At the r²SCAN-D4/SMD//B3LYP-D4 with 12 explicit outer waters level, the ligand-exchange equilibrium [Zr(OH)2(H2O)6]²⁺ + C2H4O3 ⇌ [Zr(C2H3O3)(OH)(H2O)5]²⁺ + 2 H2O in water (ligand, in any protonation state: glycolate) (remark: not checked against measurements, and ωB97M-V/SMD's mean absolute error on binding constants is 2.5 log units) shows a log10 of the equilibrium constant at 25 °C of 7.1.
According to r²SCAN-D4/SMD//B3LYP-D4 with 12 explicit outer waters, the aqueous equilibrium [Pt(OH)4(H2O)2] + C2H8N2 ⇌ [Pt(C2H8N2)(OH)4] + 2 H2O (ligand, in any protonation state: ethylenediamine) (remark: not checked against measurements, and ωB97M-V/SMD's mean absolute error on binding constants is 2.5 log units; a structure keeps a stray imaginary mode) has a log10 of the equilibrium constant at 25 °C of 25.0.
At the PBE0-D3(BJ)/SMD//B3LYP-D4 with 12 explicit outer waters level, the reaction [TaF(OH)5]⁻ + HF ⇌ [TaOF2(OH)2(H2O)]⁻ + H2O in aqueous solution (remark: not checked against measurements, and ωB97M-V/SMD's mean absolute error on binding constants is 2.5 log units) shows a log10 of the equilibrium constant at 25 °C of 9.1.
According to DLPNO-CCSD(T)/CBS//B3LYP-D4 plus ωB97M-V/SMD solvation with no outer waters, the aqueous equilibrium [HfF3(OH)(H2O)2] + HF + H2O ⇌ [HfF4(H2O)4] (remark: not checked against measurements, and ωB97M-V/SMD's mean absolute error on binding constants is 9.3 log units) has a log10 of the equilibrium constant at 25 °C of 3.8.
At the LC-ωPBE-D3(BJ)/SMD//B3LYP-D4 with no outer waters level, the reaction [MoO(OH)3(H2O)] + C2H8O7P2 ⇌ [MoO(C2H6O7P2)(OH)(H2O)2] + H2O in aqueous solution (ligand, in any protonation state: 1-hydroxyethane-1,1-diphosphonate) (remark: not checked against measurements, and ωB97M-V/SMD's mean absolute error on binding constants is 9.3 log units) shows a log10 of the equilibrium constant at 25 °C of 10.2.
At the PBE0-D3(BJ)/SMD//B3LYP-D4 with no outer waters level, the reaction [Ru(OH)4(H2O)2] + H3PO4 ⇌ [Ru(H2PO4)(OH)3(H2O)2] + H2O in aqueous solution (ligand, in any protonation state: phosphate) (remark: not checked against measurements, and ωB97M-V/SMD's mean absolute error on binding constants is 9.3 log units) shows a log10 of the equilibrium constant at 25 °C of 9.4.
At the r²SCAN-D4/SMD//B3LYP-D4 with 12 explicit outer waters level, the reaction [TeO(OH)2(H2O)2] + C2H5NO2 ⇌ [TeO(C2H5NO2)(OH)2(H2O)] + H2O in aqueous solution (ligand, in any protonation state: glycinate) (remark: not checked against measurements, and ωB97M-V/SMD's mean absolute error on binding constants is 2.5 log units) shows a log10 of the equilibrium constant at 25 °C of -1.7.
At the DLPNO-CCSD(T)/CBS//B3LYP-D4 plus ωB97M-V/SMD solvation with no outer waters level, the reaction [NbO(C2H4NO2)(OH)2(H2O)] + C2H5NO2 ⇌ [NbO(C2H4NO2)(C2H5NO2)(OH)2] + H2O in aqueous solution (ligand, in any protonation state: glycinate) (remark: not checked against measurements, and ωB97M-V/SMD's mean absolute error on binding constants is 9.3 log units) shows a log10 of the equilibrium constant at 25 °C of 1.4.
According to PBE0-D3(BJ)/SMD//B3LYP-D4 with no outer waters, the reaction [Ge(OH)6]²⁻ + C3H6O3 ⇌ [Ge(C3H4O3)(OH)4]²⁻ + 2 H2O in aqueous solution (ligand, in any protonation state: L-lactate) (remark: not checked against measurements, and ωB97M-V/SMD's mean absolute error on binding constants is 9.3 log units) has a log10 of the equilibrium constant at 25 °C of 14.8.
According to DLPNO-CCSD(T)/CBS//B3LYP-D4 plus ωB97M-V/SMD solvation with no outer waters, the aqueous-phase ligand substitution step [MoO4]²⁻ + H3PO4 ⇄ [MoO3(HPO4)]²⁻ + H2O (ligand, in any protonation state: phosphate) (remark: not checked against measurements, and ωB97M-V/SMD's mean absolute error on binding constants is 9.3 log units) has a log10 of the equilibrium constant at 25 °C of 10.5.
At the PBE0-D3(BJ)/SMD//B3LYP-D4 with 12 explicit outer waters level, the ligand exchange [Mo(OH)4(H2O)2] + C4H6O6 → [Mo(C4H3O6)(OH)(H2O)2] + 3 H2O in water (ligand, in any protonation state: L-tartrate) (remark: not checked against measurements, and ωB97M-V/SMD's mean absolute error on binding constants is 2.5 log units) shows a log10 of the equilibrium constant at 25 °C of 11.3.
At the r²SCAN-D4/SMD//B3LYP-D4 with 12 explicit outer waters level, the reaction [TiO(OH)4]²⁻ + C4H6O5 ⇌ [Ti(C4H3O5)(OH)3]²⁻ + 2 H2O in aqueous solution (ligand, in any protonation state: L-malate) (remark: not checked against measurements, and ωB97M-V/SMD's mean absolute error on binding constants is 2.5 log units) shows a log10 of the equilibrium constant at 25 °C of 14.4.
According to LC-ωPBE-D3(BJ)/SMD//B3LYP-D4 with no outer waters, the reaction [MoO(OH)3(H2O)] + C3H4O4 ⇌ [MoO(C3H2O4)(OH)(H2O)2] + H2O in aqueous solution (ligand, in any protonation state: malonate) (remark: not checked against measurements, and ωB97M-V/SMD's mean absolute error on binding constants is 9.3 log units) has a log10 of the equilibrium constant at 25 °C of 5.3.
At the PBE0-D3(BJ)/SMD//B3LYP-D4 with 12 explicit outer waters level, the uptake of dissolved H3PO4 by the aqueous [VO2(H3PO4)(H2O)3]⁺ cation to form [VO(H2PO4)(H3PO4)(OH)(H2O)2]⁺ with loss of one H2O (ligand, in any protonation state: phosphate) (remark: not checked against measurements, and ωB97M-V/SMD's mean absolute error on binding constants is 2.5 log units; a species often fell apart among outer waters) shows a log10 of the equilibrium constant at 25 °C of -0.2.
At the LC-ωPBE-D3(BJ)/SMD//B3LYP-D4 with no outer waters level, the reaction [WO2(C3H2O4)(OH)(H2O)]⁻ + C3H4O4 ⇌ [WO2(C3H3O4)2(OH)]⁻ + H2O in aqueous solution (ligand, in any protonation state: malonate) (remark: not checked against measurements, and ωB97M-V/SMD's mean absolute error on binding constants is 9.3 log units) shows a log10 of the equilibrium constant at 25 °C of -0.6.
At the r²SCAN-D4/SMD//B3LYP-D4 with no outer waters level, the ligand-exchange equilibrium [Hf(OH)2(H2O)6]²⁺ + C9H7NO ⇌ [Hf(C9H6NO)(OH)(H2O)5]²⁺ + 2 H2O in water (ligand, in any protonation state: 8-hydroxyquinolinate) (remark: not checked against measurements, and ωB97M-V/SMD's mean absolute error on binding constants is 9.3 log units) shows a log10 of the equilibrium constant at 25 °C of 6.4.